Computed values

## SiH3SiH2 on NiSi2(111) with Si termination and an Ni precoverage of 15.6 per nm², 1.15 nm² cell
rev-vdW-DF2 results
shortest Si-Ni distance (adsorbate Si, surface Ni): 2.32 Å
shortest H-Ni distance (adsorbate H, surface Ni): 1.62 Å
maximum Si-H bond length within the adsorbate: 1.66 Å
Si-Si bond length of the adsorbed species: 2.31 Å